Within rev-vdW-DF2, MoF$_{2}$* on Mo(111) is found to have a sum of net atomic Bader charges over the adsorbate of -0.87 e, a work-function difference between the surface with and without the adsorbate, one adsorbate per 1.2 nm² of 0.43 eV and a highest harmonic wavenumber of the adsorbate of 443 cm⁻¹. NH$_{2}$NH* on Rh(111) was studied in rev-vdW-DF2, where its sum of net atomic Bader charges over the adsorbate equals -0.14 e, its work-function difference between the surface with and without the adsorbate, one adsorbate per 1.01 nm² equals -1.10 eV and its highest harmonic wavenumber of the adsorbate equals 3370 cm⁻¹. Within r²SCAN+rVV10, acetic acid adsorbed on Si(100)-(2×1), with one F on each dimer atom (0.85 intact molecules per nm²) (remark: at best metastable, as a reacted form is lower in r2SCAN+rVV10) is found to have an adsorbate charge state from Bader charge analysis (net charge, electron gain negative) of 0.04 e and a ΔE$_{vac}$ on adsorption of -0.84 eV. Within r²SCAN+rVV10, InMe3 adsorbed on amorphous SiO2 with 4.1 OH per nm² (0.69 intact molecules per nm²) (remark: one small patch, and a learned potential made the glass; the surface is metastable, as it has a lower form) is found to have an adsorbate charge state from Bader charge analysis (net charge, electron gain negative) of 0.04 e and a ΔE$_{vac}$ on adsorption of -0.20 eV. Within rev-vdW-DF2, RuF on NH/Ru(0001) at a precoverage of 9.8 NH/nm² (surface cell area 1.02 nm²) is found to have a sum of net atomic Bader charges over the adsorbate of -0.08 e, a change in work function due to adsorption of 0.76 eV and a highest harmonic wavenumber of the adsorbate of 516 cm⁻¹. Within r²SCAN+rVV10, H2O2 adsorbed on bare monoclinic HfO2(-111) (coverage 0.76 per nm², intact) (remark: at best metastable, as a reacted form is lower in r2SCAN+rVV10) is found to have an adsorbate charge state from Bader charge analysis (net charge, electron gain negative) of -0.07 e and a ΔE$_{vac}$ on adsorption of 0.26 eV. Within rev-vdW-DF2, atomic Ir adsorbed on Ir(211) is found to have a sum of net atomic Bader charges over the adsorbate of -0.06 e, a work-function difference between the surface with and without the adsorbate, one adsorbate per 1.09 nm² of -0.12 eV and a highest harmonic wavenumber of the adsorbate of 152 cm⁻¹. TiN adsorbed on N/Ti-terminated TiN(100) was studied in rev-vdW-DF2, where its sum of net atomic Bader charges over the adsorbate equals -0.18 e, its work-function difference between the surface with and without the adsorbate, one adsorbate per 1.07 nm² equals 0.34 eV and its highest harmonic wavenumber of the adsorbate equals 821 cm⁻¹. Within r²SCAN+rVV10, HBr adsorbed on the fluorinated wurtzite ZnO(10$\bar{1}$0) surface with a surface F density of 11.9 nm⁻² (0.75 intact molecules per nm²) (remark: the surface is metastable, as it has a lower form; at best metastable, as a reacted form is lower in r2SCAN+rVV10) is found to have an adsorbate charge state from Bader charge analysis (net charge, electron gain negative) of 0.04 e and a ΔE$_{vac}$ on adsorption of -0.09 eV. Within rev-vdW-DF2, CH$_{3}$C(CH)N/Al$_{3}$Ta(110) (Al-terminated) is found to have a sum of net atomic Bader charges over the adsorbate of -2.35 e, a work-function difference between the surface with and without the adsorbate, one adsorbate per 1.4 nm² of -0.28 eV and a highest harmonic wavenumber of the adsorbate of 3043 cm⁻¹. cyclic surface species [C(CH$_{2}$CH$_{3}$)(SiI)CHCHCHCH] on the Si termination of NiSi$_{2}$(111) was studied in rev-vdW-DF2, where its sum of net atomic Bader charges over the adsorbate equals -0.99 e, its work-function difference between the surface with and without the adsorbate, one adsorbate per 1.15 nm² equals -0.35 eV and its highest harmonic wavenumber of the adsorbate equals 3097 cm⁻¹. Within r²SCAN+rVV10, atomic Cl adsorbed on Cu(100), with half a layer of Cl in fourfold hollows (c(2×2)) (surface coverage 0.99 /nm²) is found to have an adsorbate charge state from Bader charge analysis (net charge, electron gain negative) of -0.51 e, an adsorbate-induced work function change of 0.38 eV and an absolute Hirshfeld spin moment of the adsorbate of 0.00 μ_B. Within rev-vdW-DF2, SiCl$_{2}$F on δ-Ni$_{2}$Si(100), Ni-terminated, in the b < a < c axis setting is found to have a sum of net atomic Bader charges over the adsorbate of -0.19 e, a work-function difference between the surface with and without the adsorbate, one adsorbate per 1.05 nm² of 0.45 eV and a highest harmonic wavenumber of the adsorbate of 842 cm⁻¹.